Computed values

- gas-phase reaction [Cd(NMe2)2]2 → 2 Cd(NMe2)2: CCSD(T)//PBE0-D3(BJ) (remark: not checked against measurements) dissociation enthalpy at 298 K 140.7 kJ mol⁻¹
- the gas-phase reaction [Sn(NH2)2]2 → 2 Sn(NH2)2: r2SCAN-D4//PBE0-D3(BJ) (remark: not checked against measurements) dissociation enthalpy at 298 K 140.8 kJ mol⁻¹
- gas-phase reaction [BMe2(NEtMe)]2 → 2 BMe2(NEtMe): ωB97M-V//PBE0-D3(BJ) (remark: not checked against measurements) dissociation enthalpy at 298 K 40.0 kJ mol⁻¹, ΔG$_{rxn}$ at 298 K and 1 bar -43 kJ mol⁻¹, ΔG$_{rxn}$ at 500 K and 1 bar -96 kJ mol⁻¹, ΔG$_{rxn}$ at 700 K and 1 bar -146 kJ mol⁻¹
- the gas-phase reaction Rh2Cl2(PF3)4 → 2 RhCl(PF3)2: ωB97M(2)//PBE0-D3(BJ) (remark: not checked against measurements) enthalpy of dissociation at 298 K 249.5 kJ mol⁻¹
- gas-phase reaction [ZnMe2]2 → 2 ZnMe2: ωB97M(2)//PBE0-D3(BJ) (remark: not checked against measurements; the dimer is a loose pair) dissociation enthalpy at 298 K 9.9 kJ mol⁻¹
- gas-phase reaction [HfCl4]2 → 2 HfCl4: r2SCAN-D4//PBE0-D3(BJ) (remark: not checked against measurements) dissociation enthalpy at 298 K 29.0 kJ mol⁻¹
- the gas-phase reaction [MoCl4]2 → 2 MoCl4: CCSD(T)//PBE0-D3(BJ) (remark: not checked against measurements; a ground state's spin is unsure) dissociation enthalpy at 298 K 54.7 kJ mol⁻¹
- gas-phase reaction [InCl3]2 → 2 InCl3: ωB97M(2)//PBE0-D3(BJ) dissociation enthalpy at 298 K 127.3 kJ mol⁻¹
- gas-phase reaction [B(vinyl)Cl2]2 → 2 B(vinyl)Cl2: PBE0-D3(BJ) (remark: not checked against measurements; the dimer is a loose pair) dissociation enthalpy at 298 K 15.6 kJ mol⁻¹, ΔS$_{rxn}$ at 298 K and 1 bar 161 J/(mol K)
- gas-phase reaction [B(SH)3]2 → 2 B(SH)3: r2SCAN-D4//PBE0-D3(BJ) (remark: not checked against measurements; the dimer is a loose pair) dissociation enthalpy at 298 K 11.2 kJ mol⁻¹
- gas-phase reaction [Y(OiPr)3]2 → 2 Y(OiPr)3: ωB97M(2)//PBE0-D3(BJ) (remark: not checked against measurements) dissociation enthalpy at 298 K 288.1 kJ mol⁻¹
- gas-phase reaction [InCl2(NH2)]2 → 2 InCl2(NH2): r2SCAN-D4//PBE0-D3(BJ) (remark: not checked against measurements) dissociation enthalpy at 298 K 239.2 kJ mol⁻¹
- the gas-phase reaction [Y(SMe)3]2 → 2 Y(SMe)3: CCSD(T)//PBE0-D3(BJ) (remark: not checked against measurements) dissociation enthalpy at 298 K 314.2 kJ mol⁻¹
- gas-phase reaction [Li(OEt)]2 → 2 Li(OEt): ωB97M-V//PBE0-D3(BJ) (remark: not checked against measurements) dissociation enthalpy at 298 K 236.2 kJ mol⁻¹, ΔG$_{rxn}$ at 298 K and 1 bar 186 kJ mol⁻¹, ΔG$_{rxn}$ at 500 K and 1 bar 149 kJ mol⁻¹, ΔG$_{rxn}$ at 700 K and 1 bar 112 kJ mol⁻¹
- the gas-phase reaction [GaCl2(OiPr)]2 → 2 GaCl2(OiPr): ωB97M(2)//PBE0-D3(BJ) (remark: not checked against measurements) dissociation enthalpy at 298 K 239.5 kJ mol⁻¹
- gas-phase reaction Al2(CH3CH2CH2CH2)2(CH3)4 → 2 Al(CH3CH2CH2CH2)(CH3)2: r2SCAN-D4//PBE0-D3(BJ) (remark: not checked against measurements) enthalpy of dissociation at 298 K 91.0 kJ mol⁻¹